crystal; symmetry; system; method; remark; result
zirconium disilicide; C2/c; Na_Zr, 1 in 10; r²SCAN+SOC; doubtful: it includes the strain energy of another functional's geometry; substitution energy 3.5 eV
SrMnZrN3; -; (110) film, about 9 Å thick (on the ordered crystal's own axes), with Pb for the outermost Sr; HISS; doubtful; electron affinity 2.5 eV
Mg3Y3CuZnAl; P-6; neutral V_Y, 27-atom cell, from the pure elements; r2SCAN; -; defect formation energy 2.8 eV
(10-11) Y4Ir2Pd surface; R-3m; 8.2 Å film; r2SCAN; -; surface energy 1.4 J/m²